Simulation summary

Formula & Case & Functional & Remark & Interatomic distance of the N-Ru bond (adsorbate to substrate) [Å] & Height h above the top non-H atom of the adsorbate-free slab [Å] \\
\hline
bare Ru(0001) & N atom (bonded to Ru of the surface) of reacted NF3 (split into N (on Ru) and 3 × F (on Ru)), coverage 0.99 per nm² & r²SCAN+rVV10 & other products may be lower & 1.62 & 2.1 \\